## Sc3Ag3Ge2Si (P-62m)
DFT-r2SCAN results
enthalpy of formation: -0.59 eV per atom

## tulameenite (FePt2Cu)
DFT-r2SCAN results
enthalpy of formation: -0.29 eV per atom

## Mg6IrPt5 (No. 65)
DFT-r2SCAN results
enthalpy of formation: -0.81 eV per atom

## BaCo2O4 (No. 59)
r2SCAN+U results
enthalpy of formation: -1.77 eV per atom